DFT results

## Ti6GaAl5 [No. 10]
r2SCAN meta-GGA results
3d-projected local density of states at the Fermi level per eV per titanium atom: 0.92
4s-projected local density of states at the Fermi level per eV per gallium atom: 0.010
4p-projected local density of states at the Fermi level per eV per gallium atom: 0.16
3p-projected local density of states at the Fermi level per eV per aluminum atom: 0.16

## NbSn2 [Fddd]
r2SCAN meta-GGA results
4d-projected local density of states at the Fermi level per eV per niobium atom: 0.88
5s-projected local density of states at the Fermi level per eV per tin atom: 0.029
5p-projected local density of states at the Fermi level per eV per tin atom: 0.32

## ScHf2NbCo8 [No. 160]
r2SCAN meta-GGA results
3d-projected local density of states at the Fermi level per eV per scandium atom: 0.33
5d-projected local density of states at the Fermi level per eV per hafnium atom: 0.54
4d-projected local density of states at the Fermi level per eV per niobium atom: 1.64
3d-projected local density of states at the Fermi level per eV per cobalt atom: 0.54

## Sc4MgIn5 [No. 123]
r2SCAN meta-GGA results
3d-projected local density of states at the Fermi level per eV per scandium atom: 0.91
5s-projected local density of states at the Fermi level per eV per indium atom: 0.046
5p-projected local density of states at the Fermi level per eV per indium atom: 0.33

## Mg6ZnSb [No. 38]
r2SCAN meta-GGA results
3d-projected local density of states at the Fermi level per eV per zinc atom: 0.004
5s-projected local density of states at the Fermi level per eV per antimony atom: 0.013
5p-projected local density of states at the Fermi level per eV per antimony atom: 0.24

## LiBaGe2 [No. 62]
r2SCAN meta-GGA results
5d-projected local density of states at the Fermi level per eV per barium atom: 0.29
4s-projected local density of states at the Fermi level per eV per germanium atom: 0.006
4p-projected local density of states at the Fermi level per eV per germanium atom: 0.26

## La3Ag2In4 [No. 12]
r2SCAN meta-GGA results
5d-projected local density of states at the Fermi level per eV per lanthanum atom: 0.99
4f-projected local density of states at the Fermi level per eV per lanthanum atom: 0.063
4d-projected local density of states at the Fermi level per eV per silver atom: 0.054
5s-projected local density of states at the Fermi level per eV per indium atom: 0.020
5p-projected local density of states at the Fermi level per eV per indium atom: 0.24

## Ta4SiC2As [No. 187]
r2SCAN meta-GGA results
5d-projected local density of states at the Fermi level per eV per tantalum atom: 0.36
3p-projected local density of states at the Fermi level per eV per silicon atom: 0.11
2p-projected local density of states at the Fermi level per eV per carbon atom: 0.056
4s-projected local density of states at the Fermi level per eV per arsenic atom: 0.013
4p-projected local density of states at the Fermi level per eV per arsenic atom: 0.087